{"formula": "AuGaTe₂", "sg": "I4̄2d, #122", "case": "under uniaxial strain of +2.4% in the [110] direction", "xc": "LDA", "average volume per atom [Å^3/atom]": 28.8}
{"formula": "TaW₂B₆", "sg": "R3̄m, #166", "case": "under uniaxial strain of -1% in the [112̄0] direction", "xc": "r²SCAN", "lattice parameter a [Å]": 5.286, "c lattice constant [Å]": 9.942, "mass density [g cm⁻³]": 12.78, "average nearest-neighbour interatomic distance [Å]": 1.935, "minimum first-shell distance around W [Å]": 2.321, "longest W–X distance (X = first-shell neighbor) [Å]": 2.504}
{"formula": "ordered Na₀.₅Li₁.₅BeS₂", "sg": "Cm, #8", "xc": "GGA-PBEsol", "remark": "without LO-TO splitting", "highest-frequency Γ mode without LO–TO splitting [cm-1]": 599}
{"formula": "Pd2Cd5Au", "sg": "Cmmm", "xc": "r²SCAN", "formation enthalpy [eV/atom]": -0.28}
{"formula": "LN-type ZnTiO₃", "case": "-4.5% strain along [0001], no Poisson relaxation", "xc": "r²SCAN", "remark": "without LO-TO splitting", "highest-frequency Γ mode without LO–TO splitting [cm-1]": 814}
{"formula": "SrZnOTe", "sg": "P6₃mc, #186", "xc": "r²SCAN", "electron effective mass [mₑ]": 0.22}
{"formula": "KBa2ReO6", "sg": "Fm-3m", "xc": "GGA-PBEsol", "remark": "doubtful: the cell is unstable against strain in DFT", "elastic stiffness coefficient c11 [GPa]": 190.7, "elastic stiffness coefficient c12 [GPa]": 35.20, "elastic stiffness coefficient c44 [GPa]": -7.70, "arithmetic mean of the Voigt and Reuss shear moduli [GPa]": 16.34, "Young's modulus (Voigt–Reuss–Hill average) [GPa]": 46.14, "Voigt-Reuss-Hill Poisson ratio ν_VRH": 0.412}
{"formula": "BiSbO₃", "sg": "Pna2₁, #33", "case": "under uniaxial strain of +3% in the [100] direction", "xc": "r²SCAN", "average volume per atom [Å^3/atom]": 18.0}
{"formula": "ordered In₀.₇₅Al₀.₂₅As₀.₅Sb₀.₅", "sg": "P3m1, #156", "case": "at 2 gigapascals", "xc": "GGA-PBEsol", "remark": "without LO-TO splitting", "highest-frequency Γ mode without LO–TO splitting [cm-1]": 338}
{"formula": "Cd2HgZn3Se6", "sg": "P3m1", "case": "on the lattice of Cd2HgZn3S6", "xc": "GGA-PBEsol", "remark": "doubtful", "mean clamped-ion dielectric constant": 8.362, "isotropically averaged refractive index n(λ → ∞)": 2.892}
{"formula": "VTiSiC₃", "sg": "P3m1, #156", "xc": "WC", "average volume per atom [Å^3/atom]": 11.6}
{"formula": "ScHfRhZn", "sg": "P4mm", "xc": "GGA-PBEsol", "ρ(300 K) [micro-ohm cm]": 48.7}
{"formula": "ordered Ba₀.₅Ca₀.₅Se", "sg": "R3̄m, #166", "xc": "HSE", "computed min. direct gap [eV]": 3.373}
{"formula": "Hf₃Rh₂Cu", "sg": "P4/mmm, #123", "xc": "LDA", "density of states N(E) averaged over approximately E_F ± 0.4 eV [states/eV per atom]": 0.778}
{"formula": "ordered In₀.₅Ga₀.₅Te", "sg": "P3m1, #156", "xc": "r2SCAN+D3(BJ)", "mass density [g cm⁻³]": 5.518, "average nearest-neighbour interatomic distance [Å]": 2.683, "lattice parameter a [Å]": 4.188, "c lattice constant [Å]": 17.42, "average distance from the Te site to its 3 nearest neighbors [Å]": 2.759}
{"formula": "MgBiO3", "sg": "R-3", "case": "+1% biaxial strain in the (10-10) plane", "xc": "LDA", "E(ε) − E(0) [meV atom⁻¹]": 1.837, "average in-plane stress (tensile positive) [GPa]": 2.179}